Relaxed structures from a DFT study of Mo on Si's site at the C core of the basal 90° Shockley partial in SiC (P63mc)

They can include metastable forms and reference structures, such as a clean host or a free molecule. Learned potentials proposed many of the starting structures, and made any amorphous part.

The defect in the dipole's cell (C448MoSi447, net moment 2 μB), relaxed in r2SCAN:
896
Lattice="19.5527 -20.1928 -1.5565 17.7566 20.1928 1.5522 0 0 12.3107" pbc="T T T"
Si 8.947 -2.408 -0.153
C 8.884 -5.51 -0.058
C 17.579 -17.965 -0.013
Si 19.37 -17.342 -0.008
C 19.455 -15.449 -0.01
Si 15.939 -14.795 -0.011
Si 21.243 -14.823 -0.011
C 15.97 -12.905 -0.011
C 21.284 -12.921 -0.013
Si 14.206 -12.276 -0.011
Si 19.512 -12.288 -0.012
Si 24.852 -12.308 -0.02
C 14.205 -10.403 -0.012
C 19.521 -10.396 -0.012
C 24.865 -10.397 -0.015
Si 12.429 -9.793 -0.013
Si 17.743 -9.767 -0.011
Si 23.084 -9.755 -0.013
Si 28.433 -9.757 -0.017
C 12.412 -7.919 -0.018
C 17.722 -7.875 -0.01
C 23.077 -7.844 -0.01
C 28.443 -7.829 -0.01
Si 8.881 -7.358 -0.033
Si 14.171 -7.284 -0.012
Si 19.491 -7.242 -0.01
Si 24.858 -7.197 -0.01
Si 30.235 -7.203 -0.018
C 14.129 -5.406 -0.01
C 19.438 -5.352 -0.009
C 24.83 -5.285 -0.004
C 30.261 -5.286 -0.022
Si 10.64 -4.899 -0.013
Si 5.407 -4.815 -0.018
Si 15.874 -4.75 -0.009
Si 21.203 -4.707 -0.01
Si 32.082 -4.688 -0.012
Si 26.619 -4.617 0.03
C 10.636 -3.07 0.006
C 5.488 -2.928 -0.014
C 15.772 -2.857 -0.004
C 21.089 -2.811 -0.012
C 32.164 -2.782 -0.016
Si 13.985 -2.254 -0.001
Si 3.788 -2.239 0.014
Si 19.27 -2.198 -0.007
Si 24.644 -2.115 0.011
Si 30.376 -2.107 -0.029
C 13.775 -0.365 0.017
C 19.064 -0.313 -0.003
C 36.011 -0.303 -0.005
C 26.565 -2.683 0.091
C 4.052 -0.346 0.074
Si 5.928 0.242 0.127
Si 11.978 0.235 0.109
Si 27.171 0.537 0.37
Si 9.381 0.201 1.242
C 8.058 -3.043 1.383
Si 25.081 0.534 1.402
C 8.962 2.096 1.422
C 20.231 -17.98 1.534
C 22.119 -15.465 1.529
C 16.807 -15.432 1.527
Si 18.584 -14.808 1.527
Si 23.918 -14.85 1.522
C 13.326 -12.883 1.528
C 18.623 -12.912 1.527
C 23.953 -12.938 1.521
Si 16.857 -12.282 1.527
Si 22.178 -12.294 1.525
C 11.549 -10.412 1.527
C 16.86 -10.399 1.526
C 22.191 -10.394 1.526
C 27.54 -10.405 1.521
Si 9.772 -9.811 1.525
Si 15.085 -9.777 1.527
Si 20.409 -9.762 1.527
Si 25.76 -9.752 1.524
C 9.764 -7.946 1.513
C 15.063 -7.894 1.525
C 20.392 -7.862 1.529
C 25.762 -7.83 1.528
Si 11.53 -7.33 1.528
Si 16.825 -7.257 1.528
Si 22.168 -7.225 1.528
Si 27.549 -7.186 1.533
C 6.252 -5.462 1.52
C 11.509 -5.47 1.533
C 16.773 -5.372 1.53
C 22.12 -5.331 1.53
C 27.558 -5.266 1.546
Si 8.024 -4.888 1.467
Si 13.24 -4.788 1.529
Si 18.527 -4.726 1.529
Si 23.893 -4.675 1.532
Si 29.385 -4.654 1.532
C 2.887 -2.872 1.544
C 13.163 -2.896 1.539
C 18.413 -2.833 1.531
C 23.778 -2.781 1.534
C 29.456 -2.758 1.533
Si 6.364 -2.363 1.535
Si 11.389 -2.313 1.533
Si 16.61 -2.217 1.537
Si 21.941 -2.175 1.531
Si 33.118 -2.172 1.527
C 21.697 -0.293 1.529
C 33.361 -0.28 1.501
Si 19.899 0.328 1.538
Si 35.162 0.337 1.525
Si 29.927 0.395 1.524
C 14.382 2.179 1.543
C 19.727 2.221 1.539
Si 5.18 2.797 1.546
Si 10.748 2.762 1.514
Si 16.155 2.822 1.541
Si 21.47 2.865 1.538
Si 31.858 2.894 1.544
C 5.247 4.698 1.536
C 10.685 4.664 1.527
C 16.068 4.713 1.539
C 21.397 4.749 1.544
C 31.921 4.78 1.543
Si 7.054 5.311 1.508
Si 12.469 5.318 1.535
Si 17.838 5.355 1.54
Si 28.426 5.457 1.548
C 7.076 7.233 1.525
C 12.443 7.23 1.537
C 17.798 7.251 1.541
C 23.119 7.282 1.547
C 28.426 7.321 1.543
Si 10.654 7.86 1.536
Si 16.013 7.871 1.541
Si 21.342 7.886 1.544
Si 26.651 7.914 1.548
C 10.658 9.777 1.54
C 16.007 9.766 1.542
C 21.328 9.764 1.542
C 26.643 9.774 1.539
Si 14.23 10.404 1.542
Si 19.558 10.396 1.543
Si 24.866 10.38 1.541
C 24.864 12.247 1.537
C 14.252 12.311 1.546
C 19.571 12.287 1.545
Si 16.041 12.931 1.546
Si 21.346 12.897 1.543
C 16.096 14.825 1.549
C 21.388 14.779 1.545
Si 27.662 -2.092 1.607
C 11.141 -0.421 1.619
C 1.343 -0.317 1.552
C 16.392 -0.331 1.553
Si 3.15 0.302 1.57
Si 14.57 0.285 1.575
C 3.352 2.194 1.552
C 30.084 2.288 1.558
C 24.912 2.386 1.55
Si 26.663 2.991 1.601
C 26.666 4.846 1.573
Si 23.147 5.403 1.55
Si 17.892 15.45 1.55
C 18.005 17.346 1.557
Si 16.256 17.995 1.553
C 28.157 -0.239 1.737
C 6.739 -0.527 1.766
C 8.262 -0.534 2.497
Si 8.801 -2.364 2.919
Si 8.882 -7.346 3.049
C 8.877 -5.487 3.026
Si 24.685 -2.119 3.043
C 24.414 -0.237 2.999
C 30.821 -0.248 3.014
Si 22.558 0.36 3.047
Si 7.937 2.724 2.976
C 7.952 4.646 3.026
C 17.575 -17.964 3.066
Si 19.366 -17.341 3.07
C 19.452 -15.448 3.067
Si 15.95 -14.782 3.067
Si 21.241 -14.822 3.066
C 15.977 -12.898 3.067
C 21.282 -12.92 3.064
Si 14.209 -12.278 3.068
Si 19.511 -12.288 3.066
Si 24.854 -12.309 3.057
C 14.207 -10.406 3.066
C 19.52 -10.396 3.066
C 24.867 -10.397 3.063
Si 12.433 -9.798 3.065
Si 17.742 -9.767 3.066
Si 23.084 -9.755 3.065
Si 28.433 -9.756 3.063
C 12.419 -7.93 3.06
C 17.72 -7.875 3.066
C 23.077 -7.845 3.067
C 28.442 -7.828 3.073
Si 14.174 -7.285 3.063
Si 19.49 -7.242 3.067
Si 24.859 -7.198 3.067
Si 30.235 -7.203 3.074
C 14.133 -5.408 3.063
C 19.436 -5.353 3.068
C 24.833 -5.288 3.068
C 30.263 -5.287 3.083
Si 5.406 -4.821 3.069
Si 10.616 -4.837 3.052
Si 15.874 -4.747 3.068
Si 21.2 -4.708 3.068
Si 32.088 -4.695 3.074
Si 26.623 -4.62 3.074
C 5.49 -2.943 3.081
C 10.57 -2.943 3.061
C 15.77 -2.853 3.074
C 21.082 -2.816 3.068
C 32.183 -2.801 3.079
C 26.573 -2.687 3.078
Si 3.781 -2.248 3.085
Si 13.979 -2.248 3.082
Si 19.265 -2.199 3.071
Si 30.414 -2.111 3.07
C 13.701 -0.364 3.134
C 3.969 -0.35 3.113
C 19.05 -0.315 3.068
C 36.001 -0.301 3.076
Si 0.503 0.321 3.095
Si 17.25 0.311 3.08
Si 32.564 0.361 3.052
C 6.066 2.131 3.07
C 11.662 2.124 3.082
C 17.072 2.205 3.077
C 22.356 2.246 3.079
C 32.711 2.255 3.077
C 27.527 2.377 3.148
Si 2.486 2.831 3.094
Si 13.454 2.785 3.084
Si 18.827 2.843 3.075
Si 24.072 2.929 3.1
Si 34.485 2.871 3.077
Si 29.278 2.999 3.093
C 13.377 4.684 3.076
C 18.742 4.73 3.078
C 24.031 4.8 3.1
C 29.301 4.85 3.083
Si 9.757 5.285 3.061
Si 15.157 5.337 3.079
Si 20.501 5.373 3.081
Si 25.783 5.444 3.107
Si 31.071 5.436 3.082
C 9.757 7.213 3.072
C 15.122 7.24 3.079
C 20.463 7.262 3.082
C 25.77 7.31 3.091
Si 7.977 7.867 3.067
Si 13.333 7.863 3.079
Si 18.683 7.878 3.08
Si 23.994 7.902 3.086
Si 29.31 7.917 3.082
C 13.332 9.77 3.081
C 18.672 9.765 3.081
C 23.983 9.768 3.08
Si 11.554 10.424 3.079
Si 16.899 10.4 3.081
Si 22.21 10.388 3.081
C 11.569 12.347 3.084
C 16.919 12.298 3.084
C 22.215 12.268 3.081
Si 18.699 12.918 3.084
Si 23.988 12.864 3.076
Si 13.367 12.953 3.083
C 18.753 14.808 3.088
C 13.412 14.853 3.085
Si 20.538 15.427 3.087
Si 15.222 15.468 3.087
C 15.329 17.367 3.089
Si 18.91 17.979 3.096
Si 5.761 0.24 3.152
Si 11.819 0.223 3.196
Si 27.877 0.564 3.443
Si 8.328 0.213 4.301
C 8.053 -3.012 4.506
Si 29.971 0.54 4.472
C 8.791 2.083 4.504
C 20.23 -17.978 4.608
Si 22.036 -17.358 4.612
C 22.118 -15.463 4.604
C 16.805 -15.435 4.606
Si 18.584 -14.81 4.607
Si 23.918 -14.848 4.597
C 13.323 -12.89 4.607
C 18.623 -12.913 4.606
C 23.953 -12.937 4.596
Si 16.857 -12.282 4.606
Si 22.178 -12.294 4.602
C 11.55 -10.413 4.604
C 16.86 -10.399 4.606
C 22.191 -10.394 4.604
C 27.538 -10.404 4.598
Si 9.773 -9.812 4.6
Si 15.085 -9.776 4.604
Si 20.409 -9.761 4.605
Si 25.76 -9.751 4.602
C 9.766 -7.949 4.587
C 15.063 -7.893 4.603
C 20.394 -7.86 4.605
C 25.761 -7.828 4.607
Si 11.529 -7.328 4.59
Si 16.825 -7.257 4.605
Si 22.171 -7.223 4.606
Si 27.544 -7.176 4.612
C 6.255 -5.465 4.601
C 11.508 -5.464 4.582
C 16.773 -5.372 4.606
C 22.127 -5.325 4.606
C 27.535 -5.242 4.624
Si 8.018 -4.873 4.561
Si 13.248 -4.8 4.602
Si 18.527 -4.727 4.607
Si 23.905 -4.668 4.605
Si 29.34 -4.603 4.608
C 2.889 -2.866 4.625
C 13.182 -2.919 4.61
C 18.414 -2.834 4.609
C 23.812 -2.766 4.597
C 29.338 -2.629 4.605
Si 11.414 -2.366 4.626
Si 6.373 -2.301 4.616
Si 16.614 -2.218 4.612
Si 21.953 -2.173 4.6
Si 33.128 -2.173 4.609
C 1.358 -0.317 4.643
C 16.413 -0.331 4.617
C 21.698 -0.293 4.576
C 33.361 -0.281 4.607
Si 14.604 0.287 4.631
Si 19.898 0.328 4.596
Si 35.159 0.338 4.618
Si 25.121 0.387 4.599
C 3.365 2.189 4.636
C 14.4 2.182 4.616
C 19.722 2.22 4.613
C 24.959 2.284 4.631
C 30.142 2.391 4.621
Si 10.681 2.692 4.592
Si 5.199 2.784 4.629
Si 16.164 2.825 4.616
Si 21.464 2.865 4.615
Si 31.892 2.936 4.618
C 10.652 4.627 4.604
C 5.254 4.689 4.615
C 16.073 4.715 4.616
C 21.394 4.75 4.619
C 26.663 4.833 4.649
C 31.941 4.808 4.619
Si 7.06 5.299 4.587
Si 12.451 5.3 4.612
Si 17.841 5.357 4.617
Si 23.141 5.416 4.626
Si 28.426 5.446 4.631
C 7.078 7.226 4.602
C 12.435 7.22 4.615
C 17.8 7.252 4.619
C 23.115 7.289 4.624
C 28.426 7.314 4.623
Si 10.652 7.862 4.61
Si 16.014 7.872 4.618
Si 21.339 7.889 4.621
Si 26.651 7.912 4.627
C 10.658 9.779 4.616
C 16.007 9.767 4.619
C 21.327 9.766 4.62
C 26.643 9.772 4.617
Si 14.23 10.407 4.619
Si 19.557 10.396 4.621
Si 24.868 10.382 4.618
C 14.251 12.314 4.622
C 19.57 12.286 4.623
C 24.866 12.252 4.614
Si 16.041 12.932 4.623
Si 21.345 12.896 4.621
C 16.095 14.826 4.626
C 21.386 14.777 4.624
Si 17.891 15.451 4.627
C 18.003 17.35 4.634
Si 16.253 17.995 4.631
Si 27.381 -2.064 4.673
C 6.586 -0.403 4.697
Si 3.177 0.298 4.67
Si 26.669 2.972 4.675
C 11.02 -0.534 4.828
C 26.896 -0.232 4.798
C 9.48 -0.558 5.506
Si 8.976 -2.39 5.975
C 17.579 -17.965 6.142
Si 19.37 -17.342 6.147
C 19.455 -15.449 6.145
Si 15.939 -14.795 6.144
Si 21.243 -14.823 6.145
C 15.971 -12.905 6.144
C 21.284 -12.921 6.142
Si 14.206 -12.276 6.144
Si 19.513 -12.288 6.143
Si 24.853 -12.308 6.135
C 14.205 -10.403 6.143
C 19.521 -10.396 6.143
C 24.865 -10.396 6.14
Si 12.43 -9.793 6.142
Si 17.743 -9.767 6.143
Si 23.084 -9.755 6.142
Si 28.433 -9.757 6.138
C 12.413 -7.92 6.137
C 17.722 -7.875 6.143
C 23.076 -7.844 6.145
C 28.442 -7.828 6.145
Si 8.882 -7.357 6.123
Si 14.172 -7.286 6.142
Si 19.491 -7.242 6.144
Si 24.858 -7.197 6.146
Si 30.235 -7.203 6.137
C 8.888 -5.509 6.096
C 14.132 -5.41 6.144
C 19.439 -5.352 6.145
C 30.261 -5.286 6.134
Si 10.644 -4.895 6.135
Si 5.407 -4.813 6.138
Si 15.876 -4.751 6.147
Si 21.203 -4.707 6.144
Si 32.082 -4.688 6.144
C 10.652 -3.067 6.142
C 5.488 -2.927 6.143
C 21.09 -2.812 6.141
C 32.164 -2.782 6.139
Si 19.271 -2.199 6.145
Si 30.376 -2.107 6.126
C 19.067 -0.313 6.145
C 24.236 -0.261 6.102
C 30.643 -0.216 6.079
Si 22.492 0.35 6.127
Si 32.497 0.371 6.125
C 11.687 2.132 6.13
C 22.347 2.245 6.15
Si 7.947 2.729 6.088
Si 13.467 2.799 6.147
C 7.955 4.652 6.122
Si 9.754 5.301 6.134
C 9.756 7.224 6.145
Si 7.976 7.87 6.144
C 24.83 -5.285 6.151
Si 26.619 -4.617 6.185
C 15.778 -2.859 6.152
C 26.565 -2.683 6.246
Si 13.993 -2.255 6.153
Si 3.788 -2.238 6.17
Si 24.643 -2.116 6.166
C 13.795 -0.366 6.171
C 4.051 -0.345 6.23
C 36.011 -0.303 6.15
Si 12.001 0.24 6.203
Si 0.498 0.323 6.169
Si 17.256 0.31 6.156
C 6.096 2.143 6.185
C 17.072 2.204 6.156
C 32.699 2.257 6.155
C 27.515 2.354 6.227
Si 18.828 2.841 6.155
Si 24.066 2.933 6.153
Si 29.269 2.946 6.175
Si 34.481 2.868 6.159
C 13.383 4.693 6.151
C 18.742 4.729 6.157
C 24.028 4.802 6.158
C 29.294 4.819 6.169
Si 15.161 5.341 6.153
Si 20.502 5.372 6.159
Si 25.783 5.441 6.181
Si 31.064 5.424 6.16
C 15.124 7.243 6.156
C 20.464 7.261 6.16
C 25.769 7.308 6.167
Si 13.335 7.864 6.152
Si 18.684 7.878 6.159
Si 23.994 7.901 6.163
Si 29.311 7.918 6.16
C 13.334 9.769 6.156
C 18.672 9.765 6.159
C 23.983 9.768 6.158
Si 11.556 10.419 6.156
Si 16.899 10.401 6.159
Si 22.211 10.388 6.159
C 11.575 12.335 6.162
C 16.918 12.299 6.162
C 22.216 12.268 6.159
Si 18.699 12.919 6.162
Si 23.99 12.863 6.155
Si 13.37 12.951 6.163
C 13.418 14.85 6.167
C 18.753 14.809 6.165
Si 20.538 15.43 6.166
Si 15.225 15.467 6.166
C 15.335 17.365 6.17
Si 18.912 17.98 6.177
Si 5.928 0.245 6.284
Si 27.171 0.537 6.526
Si 9.399 0.216 7.35
C 8.072 -3.029 7.523
Si 8.029 -4.879 7.615
Si 25.08 0.534 7.558
C 8.964 2.104 7.563
Si 10.741 2.797 7.646
C 20.231 -17.98 7.689
C 22.119 -15.465 7.685
C 16.807 -15.432 7.683
Si 18.584 -14.808 7.683
Si 23.919 -14.85 7.677
C 13.326 -12.883 7.683
C 18.624 -12.912 7.682
C 23.954 -12.938 7.676
Si 16.857 -12.282 7.682
Si 22.179 -12.295 7.68
C 11.549 -10.412 7.682
C 16.861 -10.399 7.681
C 22.191 -10.394 7.681
C 27.539 -10.404 7.677
Si 9.773 -9.81 7.68
Si 15.085 -9.778 7.682
Si 20.409 -9.762 7.683
Si 25.76 -9.752 7.679
C 9.765 -7.946 7.669
C 15.064 -7.895 7.681
C 20.392 -7.862 7.683
C 25.762 -7.83 7.684
Si 11.53 -7.329 7.682
Si 16.826 -7.26 7.682
Si 22.168 -7.225 7.684
Si 27.549 -7.185 7.689
C 6.256 -5.458 7.674
C 11.51 -5.468 7.684
C 16.777 -5.377 7.683
C 22.12 -5.331 7.685
C 27.557 -5.266 7.701
Si 13.245 -4.793 7.681
Si 18.53 -4.729 7.684
Si 23.893 -4.675 7.687
Si 29.385 -4.654 7.687
C 2.887 -2.871 7.7
C 13.175 -2.906 7.691
C 18.42 -2.836 7.685
C 23.778 -2.781 7.689
C 29.456 -2.758 7.688
Si 6.373 -2.358 7.686
Si 11.406 -2.322 7.672
Si 16.62 -2.221 7.691
Si 21.941 -2.175 7.686
Si 33.118 -2.172 7.683
C 11.151 -0.442 7.681
C 1.343 -0.316 7.708
C 16.418 -0.334 7.698
C 21.697 -0.293 7.683
C 33.361 -0.28 7.656
Si 3.149 0.303 7.725
Si 14.601 0.281 7.719
Si 19.898 0.327 7.692
Si 35.162 0.337 7.68
Si 29.927 0.395 7.679
C 3.352 2.195 7.708
C 14.386 2.178 7.697
C 19.726 2.22 7.694
C 30.084 2.288 7.713
C 24.912 2.386 7.706
Si 5.18 2.799 7.701
Si 16.156 2.823 7.695
Si 21.47 2.864 7.693
Si 31.858 2.894 7.699
C 5.248 4.699 7.691
C 10.679 4.692 7.667
C 16.07 4.715 7.694
C 21.397 4.749 7.699
C 26.665 4.846 7.729
C 31.921 4.779 7.698
Si 7.056 5.311 7.663
Si 12.469 5.327 7.688
Si 17.84 5.356 7.695
Si 23.147 5.403 7.706
Si 28.426 5.457 7.703
C 7.077 7.233 7.681
C 12.444 7.236 7.692
C 17.799 7.252 7.697
C 23.119 7.282 7.702
C 28.426 7.321 7.698
Si 10.654 7.861 7.689
Si 16.015 7.874 7.696
Si 21.342 7.886 7.699
Si 26.651 7.914 7.704
C 10.658 9.778 7.695
C 16.008 9.768 7.697
C 21.328 9.764 7.698
C 26.643 9.774 7.695
Si 14.23 10.405 7.697
Si 19.558 10.396 7.698
Si 24.867 10.381 7.696
C 24.865 12.248 7.692
C 14.252 12.311 7.701
C 19.571 12.287 7.7
Si 16.04 12.931 7.701
Si 21.347 12.898 7.698
C 16.096 14.825 7.705
C 21.388 14.78 7.7
Si 17.891 15.45 7.706
C 18.004 17.346 7.712
Si 16.256 17.995 7.708
Si 27.662 -2.092 7.762
Si 26.663 2.991 7.757
C 6.747 -0.521 7.92
C 28.157 -0.239 7.892
C 8.287 -0.525 8.637
Si 8.809 -2.358 9.064
Si 7.941 2.718 9.128
C 17.575 -17.964 9.222
Si 19.366 -17.341 9.225
C 19.452 -15.448 9.223
Si 15.95 -14.782 9.222
Si 21.241 -14.822 9.222
C 15.977 -12.898 9.222
C 21.282 -12.92 9.22
Si 14.209 -12.278 9.223
Si 19.511 -12.288 9.221
Si 24.855 -12.31 9.213
C 14.207 -10.406 9.222
C 19.521 -10.396 9.222
C 24.867 -10.398 9.218
Si 12.432 -9.797 9.22
Si 17.742 -9.768 9.222
Si 23.085 -9.756 9.22
Si 28.433 -9.756 9.218
C 12.418 -7.929 9.216
C 17.721 -7.876 9.222
C 23.077 -7.845 9.222
C 28.442 -7.828 9.228
Si 8.882 -7.343 9.203
Si 14.174 -7.286 9.219
Si 19.49 -7.243 9.223
Si 24.859 -7.198 9.223
Si 30.235 -7.203 9.23
C 8.878 -5.482 9.178
C 14.136 -5.409 9.219
C 19.437 -5.354 9.224
C 24.833 -5.288 9.223
C 30.263 -5.287 9.239
Si 5.408 -4.819 9.223
Si 10.618 -4.837 9.204
Si 15.883 -4.757 9.224
Si 21.201 -4.709 9.224
Si 32.088 -4.695 9.229
Si 26.622 -4.62 9.23
C 5.495 -2.941 9.231
C 10.575 -2.938 9.208
C 15.791 -2.874 9.23
C 21.083 -2.817 9.224
C 32.183 -2.801 9.234
C 26.573 -2.687 9.233
Si 14.009 -2.273 9.231
Si 3.784 -2.248 9.238
Si 19.268 -2.201 9.227
Si 24.684 -2.119 9.198
Si 30.413 -2.111 9.225
C 19.053 -0.317 9.225
C 36.001 -0.301 9.231
C 24.412 -0.237 9.155
C 30.82 -0.248 9.17
Si 17.255 0.309 9.236
Si 22.556 0.359 9.202
Si 32.564 0.361 9.208
C 6.067 2.132 9.224
C 17.072 2.203 9.232
C 22.355 2.246 9.235
C 11.64 2.256 9.207
C 32.711 2.255 9.232
Si 2.487 2.831 9.249
Si 13.455 2.8 9.231
Si 18.826 2.843 9.231
Si 34.485 2.871 9.232
Si 29.277 2.998 9.248
C 7.954 4.643 9.181
C 13.386 4.701 9.229
C 18.742 4.73 9.234
C 29.301 4.85 9.238
Si 9.757 5.291 9.214
Si 15.162 5.344 9.233
Si 20.501 5.373 9.236
Si 31.071 5.436 9.237
C 9.757 7.218 9.227
C 15.126 7.246 9.235
C 20.463 7.262 9.237
C 25.77 7.31 9.246
Si 7.977 7.868 9.223
Si 13.335 7.866 9.234
Si 18.684 7.879 9.236
Si 23.994 7.902 9.241
Si 29.311 7.917 9.238
C 13.333 9.772 9.236
C 18.672 9.766 9.237
C 23.983 9.769 9.236
Si 11.553 10.423 9.235
Si 16.899 10.401 9.237
Si 22.211 10.389 9.237
C 11.569 12.347 9.239
C 16.919 12.299 9.239
C 22.216 12.27 9.237
Si 18.699 12.918 9.24
Si 23.99 12.867 9.231
Si 13.367 12.953 9.239
C 18.753 14.808 9.243
C 13.412 14.853 9.24
Si 20.538 15.427 9.242
Si 15.222 15.468 9.243
C 15.328 17.367 9.245
C 13.821 -0.413 9.269
C 3.97 -0.35 9.266
Si 5.763 0.242 9.303
Si 0.503 0.322 9.25
C 27.527 2.377 9.303
Si 24.072 2.929 9.255
C 24.031 4.8 9.255
Si 25.783 5.444 9.262
Si 18.91 17.98 9.252
Mo 11.8 0.211 9.462
Si 27.877 0.564 9.598
Si 8.332 0.205 10.475
Si 29.97 0.54 10.628
C 9.765 -7.948 10.741
Si 11.528 -7.326 10.746
C 11.505 -5.461 10.739
Si 8.019 -4.871 10.714
C 8.056 -3.008 10.658
C 21.697 -0.293 10.733
C 8.794 2.077 10.665
Si 10.673 2.712 10.75
Si 7.063 5.296 10.743
C 20.23 -17.978 10.763
Si 22.036 -17.359 10.767
C 22.119 -15.464 10.759
C 16.805 -15.435 10.761
Si 18.584 -14.81 10.762
Si 23.918 -14.848 10.752
C 13.323 -12.89 10.762
C 18.623 -12.913 10.761
C 23.953 -12.937 10.752
Si 16.857 -12.282 10.762
Si 22.178 -12.295 10.757
C 11.55 -10.412 10.759
C 16.86 -10.398 10.762
C 22.191 -10.394 10.759
C 27.538 -10.406 10.754
Si 9.773 -9.811 10.755
Si 15.085 -9.776 10.76
Si 20.41 -9.761 10.76
Si 25.76 -9.751 10.757
C 15.063 -7.892 10.76
C 20.394 -7.86 10.761
C 25.761 -7.828 10.762
Si 16.826 -7.259 10.762
Si 22.171 -7.223 10.761
Si 27.544 -7.176 10.767
C 6.256 -5.464 10.755
C 16.775 -5.376 10.765
C 22.127 -5.325 10.762
C 27.535 -5.242 10.78
Si 13.247 -4.8 10.758
Si 18.529 -4.729 10.764
Si 23.905 -4.668 10.761
Si 29.339 -4.603 10.764
C 2.89 -2.866 10.779
C 13.176 -2.915 10.764
C 18.417 -2.836 10.767
C 23.811 -2.766 10.753
C 29.338 -2.629 10.76
Si 11.397 -2.388 10.792
Si 6.372 -2.301 10.767
Si 16.619 -2.221 10.77
Si 21.952 -2.173 10.756
Si 33.128 -2.173 10.765
Si 27.381 -2.064 10.828
C 6.582 -0.404 10.845
C 1.359 -0.317 10.798
C 16.426 -0.334 10.783
C 33.361 -0.281 10.762
Si 3.179 0.298 10.824
Si 14.617 0.283 10.787
Si 19.896 0.327 10.755
Si 35.159 0.338 10.773
Si 25.121 0.387 10.754
C 3.367 2.189 10.791
C 14.395 2.18 10.768
C 19.721 2.219 10.769
C 24.959 2.284 10.787
C 30.142 2.391 10.777
Si 5.201 2.783 10.785
Si 16.162 2.825 10.77
Si 21.463 2.864 10.771
Si 31.892 2.937 10.773
Si 26.669 2.972 10.83
C 10.649 4.643 10.768
C 5.256 4.688 10.771
C 16.073 4.716 10.771
C 21.394 4.75 10.775
C 26.663 4.833 10.804
C 31.941 4.808 10.774
Si 12.453 5.304 10.766
Si 17.841 5.357 10.773
Si 23.141 5.415 10.782
Si 28.426 5.447 10.787
C 7.08 7.225 10.758
C 12.436 7.223 10.77
C 17.8 7.252 10.775
C 23.115 7.289 10.779
C 28.426 7.314 10.779
Si 10.652 7.861 10.768
Si 16.015 7.874 10.774
Si 21.339 7.89 10.777
Si 26.651 7.913 10.782
C 10.658 9.778 10.772
C 16.008 9.768 10.775
C 21.327 9.766 10.775
C 26.643 9.773 10.772
Si 14.23 10.407 10.775
Si 19.557 10.396 10.776
Si 24.868 10.383 10.773
C 14.251 12.314 10.777
C 19.571 12.286 10.778
C 24.867 12.253 10.769
Si 16.041 12.932 10.778
Si 21.346 12.897 10.776
C 16.096 14.826 10.781
C 21.388 14.778 10.779
Si 17.891 15.452 10.783
C 18.003 17.35 10.789
Si 16.253 17.995 10.786
C 26.896 -0.232 10.953
C 10.885 -0.573 11.135
C 9.419 -0.581 11.757
C 30.643 -0.215 12.234
C 24.236 -0.261 12.258
Si 0.499 0.323 12.324
Si 17.252 0.311 12.321
Si 22.492 0.35 12.283
Si 32.497 0.372 12.28
C 6.097 2.14 12.342
C 11.687 2.128 12.292
C 17.069 2.204 12.313
C 22.347 2.246 12.305
C 32.699 2.257 12.311
Si 7.95 2.723 12.252
Si 13.467 2.797 12.301
Si 18.826 2.841 12.311
Si 24.066 2.933 12.309
Si 29.269 2.947 12.331
Si 34.481 2.868 12.314
C 7.957 4.647 12.282
C 13.382 4.691 12.305
C 18.742 4.729 12.313
C 24.028 4.802 12.314
C 29.294 4.819 12.324
Si 9.756 5.295 12.3
Si 15.161 5.34 12.308
Si 20.501 5.372 12.314
Si 25.783 5.441 12.336
Si 31.064 5.424 12.315
C 9.757 7.22 12.307
C 15.124 7.242 12.311
C 20.463 7.261 12.315
C 25.769 7.308 12.323
Si 7.976 7.868 12.301
Si 13.335 7.863 12.309
Si 18.683 7.878 12.314
Si 23.994 7.902 12.318
Si 29.311 7.918 12.315
C 13.334 9.768 12.312
C 18.672 9.765 12.315
C 23.983 9.768 12.313
Si 11.556 10.418 12.312
Si 16.899 10.401 12.315
Si 22.211 10.389 12.314
C 11.575 12.335 12.317
C 16.918 12.299 12.317
C 22.216 12.268 12.314
Si 18.699 12.919 12.317
Si 23.99 12.863 12.31
Si 13.37 12.951 12.318
C 13.418 14.85 12.322
C 18.753 14.809 12.32
Si 20.539 15.43 12.32
Si 15.225 15.467 12.322
C 15.335 17.365 12.325
Si 18.913 17.98 12.332
C 27.516 2.354 12.382
